Calculated properties

Ru12AlGa2 [No. 87] by SOGGA => V/N 13.4 Å³/atom
Sr4Ir4Ga2SiGe [No. 107] by r2SCAN => V/N 23.3 Å³/atom
Cs2NaScH6 [Fm-3m] by HSE06 => V/N 18.3 Å³/atom
SrCaRhAgN [No. 47] by r2SCAN => V/N 20.7 Å³/atom